DFT results

* zinc-blende SiGe, substitutional Co impurity at the Si site, an ordered alloy, charge 0, spin 1/2, about C3v symmetry, nucleus: Si with 4 Ge at 2.39 to 2.40 Å, 3.92 Å from the atom with the most spin, mean of 3 alike: r2SCAN on HSE06 geometries (remark: may be spin-contaminated) Voronoi atomic spin population ρ 0.004 electrons
* MnCl2(10-14), reaction Mn(PEt3)* + 2 Cl* → Mn vacancy + MnCl2(PEt3)(g) at a top Mn atom (originally bonded to 5 Cl), 1.58 nm² cell: rev-vdW-DF2//r2SCAN+rVV10 (remark: not checked against measurements) desorption energy of the volatile etch product 2.49 eV
* cubic aluminium arsenide (space group No. 216), As_Al at the As core of the perfect 60° dislocation, Burgers vector 1/2⟨110⟩, line along ⟨110⟩, glide plane (111), core structure: glide set, with a 5/7 ring and a single period, one defect per 16.1 Å of line: HSE06 on r2SCAN geometries (remark: not checked against measurements) equilibrium charge state q at the dislocation core for EF = E_VBM + Eg/2 2 e, equilibrium charge state q in the bulk for EF = E_VBM + Eg/2 1 e, charge transition level ε(+2/+1) in the bulk, relative to the VBM 0.69 eV, charge transition level ε(+1/0) in the bulk, relative to the VBM 1.13 eV
* Pca2₁ Hf₀.₅Zr₀.₅O₂ with 3.12% Sr on cation sites, compensated by vacancies on 1.56% of O sites, (001) epitaxial film, biaxial strain of +2%, alloy modelled by one Zr₁₆Hf₁₅SrO₆₃ SQS, spatially uniform switching by oxygen transit through the metal planes, via Pbcm: HSE06 on r2SCAN+rVV10 geometries calculated E_gap (at the transition state) 4.63 eV
* cubic Ga₃AlP₄ (space group No. 215), substitutional As impurity at the Al site, ordered alloy: HSE06 transition level ε(1+/2+) measured from the VBM 0.94 eV, transition level ε(1+/2+) measured down from the CBM 1.35 eV, transition level ε(0/1+) measured from the VBM 1.36 eV, transition level ε(0/1+) measured down from the CBM 0.93 eV
* aqueous cleavage of the Si-O bond of Si(CH=CH2)(CH3)2-OSiH3 (a cluster model of a silylated oxide or low-k film) by water (helped by H3PO4), 3 additional explicit H₂O, etchant at 1 mol L⁻¹, associative reaction path: LC-ωPBE-D3(BJ)/SMD//B3LYP-D4 (remark: this method missed its lab check) Gibbs energy change ΔG for forming the prereaction complex from the separated reactants at 25 °C 15.9 kJ/mol, free energy of activation from the separated reactants to the first transition state at 25 °C (Si–O bond formation with 2 hydrogen transfers) 101.0 kJ/mol, ΔGIM relative to the sum of the isolated reactants (adduct intermediate, T = 25 °C) 100.2 kJ/mol, Gibbs free energy change from the separated reactants to the product complex at 25 °C 33.2 kJ/mol
* amorphous Ga-Zn oxide (Ga:Zn = 5:1), O atom (bonded to 3 Ga; 3.50 Å from the defect) at an O vacancy (charge +2; the missing O was bonded to 3 Ga; nearest metals Ga at 2.2 Å, Ga at 2.5 Å, Ga at 2.6 Å, Ga at 3.1 Å and Zn at 3.1 Å): r²SCAN (remark: such values missed their lab check; a learned potential made the glass) electric quadrupole coupling constant C_Q of the O-17 nucleus 4.91 MHz, quadrupole asymmetry parameter η 0.67
* one C atom on free-standing monolayer h-BN with a divacancy: rev-vdW-DF2 on r2SCAN+rVV10 geometries (remark: r2SCAN+rVV10 missed the one such barrier measured; the top is a crossing of two spin states, not a saddle; partly strain, at r2SCAN+rVV10's lattice constant) relative energy of the penetration transition state, pristine-sheet adatom reference -7.22 eV
* Ru self-diffusion along the coincidence interface of Ru(0001) with N-terminated TiN(111), matched at 16:13 surface cells, rotated by 13.9°, TiN strained by 0.3% and 0.3%: RPBE (remark: the same calculation in r2SCAN missed its lab check; an idealized interface) sum of migration energy along [2-1-10] and any defect formation energy 2.66 eV, sum of migration energy along [01-10] and any defect formation energy 2.66 eV, activation energy difference relative to bulk diffusion, along the easiest direction -2.25 eV
* Si–Br cleavage reaction of SiH₃-Br with HF₂⁻ in water, 3 additional explicit H₂O, etchant at 1 mol L⁻¹, associative reaction path: PBE0-D3(BJ)/SMD//B3LYP-D4 (remark: this method missed its lab check; no saddle was found, so a constrained structure stands in for it) ΔG‡(TS2) with respect to the separated reactants for Si–Br bond scission at 25 °C -19.2 kJ/mol
* HfZrO4 (space group Pc), C on O's site next to interstitial H, on the O site with 1 Hf + 2 Zr neighbours at a mean 2.11 Å, net spin 0 μB at charge +1 and 1 μB at charge 0: HISS (remark: a lower electronic state was found; one charge is never the lowest (negative U); the carrier changes its orbital on the way; one vibration describes it poorly; other motions may carry the capture; the host also self-traps holes; from an extrapolated curve; such barriers missed their lab check, and real ones can be far lower) activation barrier for capture of a hole at charge 0, Marcus model 0.03 eV
* bare (0001) surface of β-Si₃N₄ in a reconstructed form, one impact of a neutral 35 eV Ar atom, impinging along the normal, 0.1 Å from the highest Si atom, its line 0.10 Å from an Si 0.6 Å down from the top and 1.66 Å from an N at the top, 0 K slab, depth counted downward from the host's highest atom, negative above it: r2SCAN molecular dynamics (remark: one trajectory, not a mean) depth of the impinging particle after 1 fs of simulation time -3.17 Å, depth of the impinging particle after 6 fs of simulation time -2.52 Å, depth of the impinging particle after 11 fs of simulation time -1.87 Å, depth of the impinging particle after 16.2 fs of simulation time -1.22 Å, depth of the impinging particle after 22.2 fs of simulation time -0.63 Å, depth of the impinging particle after 23.5 fs of simulation time -0.56 Å
* alpha-aluminium oxide (space group No. 167), substitutional Ge impurity at the Al site adjacent to a substitutional La impurity at the Al site, charge +2, spin 1/2, about C1 symmetry, nucleus: Al with 6 O at 1.78 to 2.24 Å, 2.24 Å from the atom with the most spin: DD-PBE0 on HSE06 geometries (remark: the isotropic part lacks core polarization) ²⁷Al isotropic hyperfine coupling constant -22.4 MHz, axial part b of the aluminum-27 hyperfine interaction (A∥ = A_iso + 2b) -0.28 MHz
* SiO2 on Si0.75Ge0.25(001) strained to Si, Si atom (bonded to 3 O at 1.63 to 1.65 Å and 1 Si at 2.52 Å; 1.3 Å from the defect's centre; 4.7 Å into the amorphous SiO2 from the interface) at an O vacancy (charge 0; 5.6 Å into the amorphous SiO2 from the interface) in a stack: PBEsol ΔSCF on HSE06 geometries (remark: atoms' shifts narrowly missed their lab check; one small model of the interface; the alloy is an ordered stand-in; the frozen core made Si's shifts 12% too large in test molecules; includes this model's interface dipole) EB(Si 2p) − ⟨EB⟩(Si 2p inside defect-free Si₀.₇₅Ge₀.₂₅) 3.26 eV, Si 2p initial-state shift with respect to the average binding energy in the interior of the Si₀.₇₅Ge₀.₂₅ without the defect 1.59 eV, Si 2p core-level shift due to final-state screening, measured from the interior average of the Si₀.₇₅Ge₀.₂₅ with the defect absent 1.67 eV
* reaction of BBr₃ with HN(CH₃)₂ to form BBr₂N(CH₃)₂ and HBr in the gas phase: ωB97M-V//ωB97X-D3(BJ) Eckart κ(T) for the highest transition state at T = 100 °C 1, Eckart κ(T) for the highest transition state at T = 200 °C 1, Eckart κ(T) for the highest transition state at T = 300 °C 1, Eckart κ(T) for the highest transition state at T = 400 °C 1
* Si dangling bond back-bonded to three Si atoms near the HfO₂/Si(001) interface, 0.6 Å into the Si from interface 1, the upper (001) face of Si against HfO2, total charge 0, reaction: Si-H + NH3 → Si-NH2 + H2: r²SCAN (remark: one path at one site in one model; the bonds that change differ from those named; not checked against measurements) energy of the initial state with respect to a lone neutral passivated site and a free NH₃ molecule 0.72 eV, transition-state energy ETS referenced to the isolated neutral passivated dangling bond and NH₃(g) 1.07 eV, FS energy vs. lone neutral passivated center and NH₃(g) 0.52 eV
* bare θ-TaN(0001), ending in Ta, surface Ta atom (bonded to 3 N, and to O of the adsorbate; level with the adsorbate-free surface's top heavy atom) beside reacted EtOH (split into C2H5O (on Ta) and H (on Ta)), coverage 1.12 × 10¹⁴ cm⁻²: r2SCAN ΔSCF on r2SCAN+rVV10 geometries (remark: its lab check passed, but had no case like this; the surface is metastable, as it has a lower form; its calibration, in a metal, may not carry over; other products may be lower) EB(Ta 4f7/2) (EF = 0, calibrated to one experimental line) 22.91 eV
* elementary step CCHCC(O)CH₂CH₂CC* + * → CCCH₂CH₂CO* + CCHC* on Ir(100): harmonic transition-state theory on rev-vdW-DF2 (remark: this method missed its lab check on barriers) decadic logarithm of the forward rate coefficient in s⁻¹ at 200 °C 2.8, decadic logarithm of the forward rate coefficient in s⁻¹ at 300 °C 4.6, decadic logarithm of the forward rate coefficient in s⁻¹ at 400 °C 6.0, log10 of the reverse reaction rate per site in s⁻¹ at unit coverages and 300 °C 6.0
* adsorbate-free Co (0001) facet, C atom (bonded to O and W, and to 2 Co of the surface; one of 3 alike) of intact adsorbed W(CO)6, coverage 1.19 × 10¹⁴ cm⁻²: r2SCAN on r2SCAN+rVV10 geometries (remark: at best metastable, as a reacted form is lower) Bader charge on C in the ground state 0.54 e, net Bader charge of the core-ionized carbon atom, core-hole charge included -0.16 e, Bader electron gain ΔN of the adsorbate in response to core ionization (overestimates the transferred charge) 1.08
* amorphous HfO2 on amorphous InGa3Zn2O8, In atom (bonded to 5 O at 2.06 to 2.32 Å and 1 N at 2.30 Å; bonded to the added N; 2.0 Å into the amorphous InGa3Zn2O8 from the interface) at an O vacancy with added N (charge +3; spin moment 2 μB; 0.1 Å into the amorphous HfO2 from the interface) in a stack: HSE06 ΔSCF (remark: atoms' shifts narrowly missed their lab check; one small model of the interface; the mean of any spin-split line; includes a wider rearrangement of the stack; atoms move off their sites) EB(In 3d, with defect) − EB(In 3d, same atom without defect) 0.58 eV
* indium zinc oxide (amorphous, 2 In per 1 Zn), In atom (bonded to 6 O; 3.72 Å from the defect) at interstitial H (charge +1; as a hydroxyl; nearest metals In at 2.6 Å, In at 2.6 Å, In at 2.9 Å, In at 3.4 Å and In at 3.5 Å): HSE06 on r2SCAN geometries (remark: such values missed their lab check, which had only other elements; a learned potential made the glass; the sign means little, as η is near 1) quadrupole coupling constant C_Q of ¹¹⁵In -292 MHz
* Mn at the Mo(110)/TiN(111) coincidence interface with N-terminated TiN, one solute per 0.98 nm² of interface, lattice-matched at 14:13 surface cells with a 0.8° twist, mismatch strain of 0.2% and -2.7% taken up by TiN: PBEsol (remark: the same calculation in r2SCAN missed its lab check; an idealized interface, with no sites tried inside the TiN; the fracture surfaces are metastable) Rice-Wang embrittlement energy per solute atom, signed negative for embrittlers and positive for cohesion enhancers, solute ending up on the TiN fracture surface -1.89 eV
* TiO₂ (anatase, 16 f.u.) with Er on 1 of the Ti sites and 1 H in interstitial positions, most favorable arrangement found, cell and ions relaxed, space group Pm, axes referred to ideal anatase, a ≤ b: PBEsol on r2SCAN+rVV10 geometries (remark: not checked against measurements) mean Z*aa(Ti) 6.26 e, mean titanium dynamical effective charge along the b axis 6.38 e, mean Ti Born charge Z* parallel to the c axis 5.58 e, mean Z*aa(Er) 3.97 e, mean erbium dynamical effective charge along the b axis 4.48 e, mean Er Born charge Z* parallel to the c axis 4.17 e
* a-InGaZnO (In:Ga:Zn = 3:1:1), O atom (bonded to 2 In and 2 Zn; 3.13 Å from the defect) at an O vacancy (charge 0; the missing O was bonded to 3 In and 1 Zn; nearest metals In at 2.0 Å, In at 2.1 Å, Zn at 2.5 Å, In at 2.7 Å and Zn at 2.9 Å): HSE06 on r2SCAN geometries (remark: such values missed their lab check; a learned potential made the glass; it may ionize in a larger cell) electric quadrupole coupling constant C_Q of the O-17 nucleus -2.40 MHz